## HfLiN₃Zr (C2/m)
DFT-LDA results
remark: doubtful
conduction-band effective mass: 0.63 mₑ